Hf2ZrPbSe8 (P3m1); vdW-DF2 (remark: doubtful: the gap is so narrow that the bands may be crossed or inverted); calculated smallest direct gap: 0.463 eV
AuSbAs2 (I-42d, tetragonal); GGA-PBEsol; elastic constant C33: 81.60 GPa; elastic constant C44: 22.05 GPa; Poisson's ratio (Hill average): 0.384; longitudinal speed of sound in a polycrystal: 3.487 km/s; transverse speed of sound in a polycrystal: 1.513 km/s; elastic Debye temperature: 170.2 K
HOF (P2_12_12_1, orthorhombic), 4 GPa; rVV10 (remark: without LO-TO splitting); highest zone-center phonon: 3217 cm⁻¹
zirconium rhodium germanide (Zr4RhGe) (I422, tetragonal); GGA-PBEsol; density of states within about 0.2 eV of the Fermi level: 0.969 states/eV per atom; shear modulus (Hill average): 36.61 GPa; Young's modulus (Hill average): 100.7 GPa; elastic constant C11: 197.3 GPa; elastic constant C12: 106.0 GPa; elastic constant C13: 111.9 GPa
intermetallic HfSn2 (Cmcm, orthorhombic); HSE; lowest optical phonon at the zone centre (negative if imaginary): 60.32 cm⁻¹
NbPd5Zn (P4/mmm); HSE; elastic constant C33: 204.0 GPa; elastic constant C44: 89.87 GPa; Poisson's ratio (Hill average): 0.296; longitudinal speed of sound in a polycrystal: 4.992 km/s; transverse speed of sound in a polycrystal: 2.685 km/s; elastic Debye temperature: 356.9 K
intermetallic MoPtAl2 (P4/mmm, tetragonal); SevenNet-l3i5 (machine-learned potential); lowest optical phonon at the zone centre (negative if imaginary): 93.40 cm⁻¹
Zr3Au2Ga (P4/mmm); GGA-PBEsol; resistivity times mean free path, ρλ (in the basal plane): 7.261 10⁻¹⁶ Ω m²; resistivity times mean free path, ρλ (along c): 33.25 10⁻¹⁶ Ω m²; Poisson's ratio (Hill average): 0.336; longitudinal speed of sound in a polycrystal: 4.281 km/s; transverse speed of sound in a polycrystal: 2.128 km/s; elastic Debye temperature: 268.6 K
intermetallic TiPd2Sn (P4/mmm, tetragonal); r²SCAN; formation energy: -0.54 eV per atom
titanium nickel boride (TiNiB) (Cmcm, orthorhombic); PET-OMat-S (machine-learned potential); lowest optical phonon at the zone centre (negative if imaginary): 171.7 cm⁻¹
intermetallic NiAl2 (Fm-3m, cubic); r²SCAN; density of states within about 0.4 eV of the Fermi level: 0.438 states/eV per atom; highest zone-centre vibration of the computed cell: 333.6 cm⁻¹
Ag2Sr2AsPO8 (Amm2, orthorhombic), uniaxially strained by +2% along [010]; r²SCAN; volume: 14.8 Å³ per atom
Ti6PdSb (Pm-3); r2SCAN-L (remark: doubtful: it includes the strain energy of another functional's geometry); formation energy: -0.34 eV per atom
intermetallic IrRhCdGa (F-43m, cubic); HSE; elastic constant C44: 74.85 GPa; Poisson's ratio (Hill average): 0.344; longitudinal speed of sound in a polycrystal: 4.692 km/s; transverse speed of sound in a polycrystal: 2.285 km/s; elastic Debye temperature: 310.3 K
A15 IrMo3, +2% strain along [111], no Poisson relaxation; PET-OMat-S (machine-learned potential); lowest optical phonon at the zone centre (negative if imaginary): 88.24 cm⁻¹
ZnCd3Se3Te (Cm, monoclinic), +1.5% strain along [100], no Poisson relaxation; DD-RSH-CAM; calculated band gap: 1.64 eV